Ca4BiSbS (I4mm)
functional: r²SCAN+rVV10
energy above the convex hull: 81 meV/atom
cohesive energy of the solid: 3.91 eV per atom
density ρ: 4.00 g/cm3
spin-orbit-corrected formation energy per atom: -1.431 eV per atom

monoclinic Tl3Mn2ScTe6 (C2/m)
functional: r²SCAN+rVV10
magnetic moment per atom: 0.70 μ_B/atom

InGa14Bi (Amm2)
functional: r2SCAN meta-GGA
per-atom electron population of the occupied In(5s) states: 1.2
mean energy of the filled indium 5s states measured from the Fermi level: -4.61 eV
per-atom electron population of the occupied In(5p) states: 1.6
mean energy of the filled indium 5p states measured from the Fermi level: -3.75 eV
per-atom electron population of the occupied Ga(4s) states: 1.2
mean energy of the filled gallium 4s states measured from the Fermi level: -5.62 eV

KEuIrH6 (F-43m)
functional: r²SCAN shifted to the HSE06 gap
direct contribution to the absorption coefficient at 589 nm: 0.00 per μm
ideal PCE at 0.5 μm absorber thickness (direct transitions only): 14.2 %